Task: estimate the r2SCAN result for Cs2MnH6 in P63mc.
Answer: saturation magnetization 0.21 T

Q: What does r2SCAN give for Fe6CoPd in R-3m?
A: The saturation magnetization is 2.28 T and the spin polarisation at the Fermi level is -18 %.

Task: estimate the r2SCAN+rVV10 result for Cs2NpI2Br4 in I4/mmm.
Answer: saturation magnetization 0.097 T

Q: What does r2SCAN+U give for Na2MgMn2O6 in R-3?
A: The saturation magnetization is 0.58 T.